rev-vdW-DF2 run on the reaction MoO2Br2* + BH2* → MoO2Br* + BH2Br* on Mo(110) (remark: this method puts whole depositions too far uphill) finished: reaction energy (each species adsorbed separately) = 0.84 eV
transition-state theory on r2SCAN+rVV10 run on clean (100) surface of TiN, tricarbonyl(cycloheptatriene)molybdenum adsorbed on a full inhibitor layer of butylphosphonic acid (bound by BuPO3H2 → PC4H10O3* + ½ H2; 5.6 per nm²), less one molecule per cell,, 1.78 nm² cell, gas at 10 Pa (remark: not checked against measurements; its electronic state is in doubt; with estimated vibrations) finished: log10 of the equilibrium fractional coverage by the intact molecule, ignoring reactions (250 °C) = -9.4
rev-vdW-DF2 run on elementary step *Al(N(CH3)2) + *H → *Al + *HN(CH3)2 on the Al/Rh termination of RhAl(110) (remark: this method missed its lab check; the saddle is only one stage's, and another may be higher; DFT didn't follow the whole path) finished: activation barrier from the separately adsorbed reactants = 1.17 eV
r2SCAN + defect scattering theory run on WSi2 in I4/mmm, no. 139, off-center substitutional H at the W site (remark: not checked against measurements; only the initial slope, as a whole at.% may add far less; spin-orbit coupling would change it) finished: residual resistivity in the dilute limit (averaged over directions) = 60.0 μΩ cm per at.%, residual resistivity in the dilute limit (along a) = 77.4 μΩ cm per at.%, residual resistivity in the dilute limit (along c) = 25.0 μΩ cm per at.%
r2SCAN+rVV10 run on GaCl3 on O-precovered Ir(111) (quarter monolayer, fcc hollows, 2×2 periodicity), coverage 0.98 per nm², intact (remark: at best metastable, as a reacted form is lower in r2SCAN+rVV10) finished: net Bader charge on the adsorbate = 0.11 e, work function change on adsorption = 0.39 eV
r2SCAN on r2SCAN+rVV10 geometries run on β-Si3N4(0001) slab terminated by 6.0 NH2 and 6.0 NH per square nanometer of surface, surface N atom (bonded to H and Si, and to Si of the adsorbate; donating an H bond to N; level with the adsorbate-free surface's top heavy atom) beside the adsorbed product of the step N-H* + Si2Cl6 → N-Si(SiCl3)Cl2* + HCl (SiCl3 = trichlorosilyl), coverage 0.67 per nm² (remark: the product may have lower forms) finished: Bader charge of N (ground state) = -2.04 e, Bader charge of N (with the core hole, counting its charge) = -1.60 e
DFT (r2SCAN) run on wurtzite AlN with 12.5% Li and 25% Si on the cation sublattice, stress-free, one quasi-random Al30Si12Li6N48 cell, single domain (remark: the same calculation in r2SCAN+rVV10 missed its lab check) finished: piezoelectric constant d33 = 5.0 pm/V, piezoelectric constant d31 = -2.0 pm/V, piezoelectric constant d15 = -2.1 pm/V, piezoelectric constant d33,f of a clamped film (along c) = 3.99 pm/V
B2GP-PLYP-D3(BJ)//ωB97X-D3(BJ) run on the gas-phase dissociative ionization e⁻ + SiPh(OMe) → Si(OMe) + Ph⁺ + 2 e⁻ (remark: not checked against measurements) finished: thermochemical threshold energy at 0 K = 11.88 eV
scalar-relativistic PBE0 run on an isolated pair of neutral F and K atoms, lowest electronic state found, head-on collision, by centre-of-mass energy (remark: not checked against measurements) finished: distance of closest approach (at 1000 eV) = 0.3658 Å, distance of closest approach (at 3000 eV) = 0.2242 Å
r2SCAN+rVV10 run on single Mn atom adsorbed on Ru(0001) finished: distance to the nearest Ru atom (at the easiest hop's saddle) = 2.48 Å, height above the clean surface's outermost atom (at the easiest hop's saddle) = 2.04 Å, Bader charge (at the easiest hop's saddle) = 0.60 e, magnitude of its Hirshfeld spin moment (at the easiest hop's saddle) = 4.55 μB
hybrid DFT (HSE06) run on nitrided SiO2 on Si(001), Si atom (bonded to 4 O at 1.60 to 1.65 Å; 5.8 Å into the amorphous SiO2 from the interface) in a stack (remark: one small model of the interface) finished: intrinsic-atomic-orbital (IAO) charge of Si (ground state) = 1.84 e
HSE06 (relaxed in HSE06) run on self-localized holes in the peroxide configuration (q = +2) in an amorphous In-Zn-O network with 1 In to every 1 Zn, mean over sites at the top of the valence band (remark: a learned potential made the glass; not checked against measurements, and a related check on crystals missed; the sites that gave a value needn't be typical) finished: effective correlation energy U = -0.85 eV